r2SCAN run on tetragonal Al2Pd5Y (space group #139), dilute solid solution of silicon (remark: it replaces Al) finished: enthalpy of solution at saturation = 0.39 eV, ΔV on adding the solute = -1.0 Å³ per solute atom
r2SCAN run on hexagonal Al3RuSc2 (space group #194), dilute solid solution of strontium (remark: it replaces Sc) finished: enthalpy of solution at saturation = 1.27 eV, ΔV on adding the solute = 11.6 Å³ per solute atom
r2SCAN run on Heusler SnNi2Mg, dilute solid solution of manganese (remark: it replaces Mg) finished: enthalpy of solution at saturation = 0.29 eV, ΔV on adding the solute = -2.2 Å³ per solute atom, magnetic moment m of the solute = 3.8 μB
r2SCAN run on hexagonal Ru3Ta (space group #187), dilute solid solution of rhodium (remark: it replaces Ta) finished: enthalpy of solution at saturation = -1.76 eV, ΔV on adding the solute = -5.1 Å³ per solute atom
r2SCAN run on monoclinic Rh4Si5 (space group #11), dilute solid solution of phosphorus (remark: it replaces Si) finished: enthalpy of solution at saturation = 0.47 eV, ΔV on adding the solute = -0.8 Å³ per solute atom
r²SCAN+rVV10 run on Cu2HgSnTe4 (space group I-42m), dilute Si solute (remark: it replaces Sn) finished: enthalpy of solution at saturation = 0.10 eV, ΔV on adding the solute = -17.8 Å³ per solute atom
r²SCAN+rVV10 run on rhombohedral In3Te4 (space group #166), dilute solid solution of niobium (remark: it replaces In) finished: enthalpy of solution at saturation = 0.94 eV, ΔV on adding the solute = -4.4 Å³ per solute atom, magnetic moment m of the solute = 1.3 μB
r2SCAN run on anti-CdI2-type dititanium oxide, dilute solid solution of iron (remark: it replaces Ti) finished: enthalpy of solution at saturation = 1.83 eV, ΔV on adding the solute = -1.2 Å³ per solute atom, magnetic moment m of the solute = 3.1 μB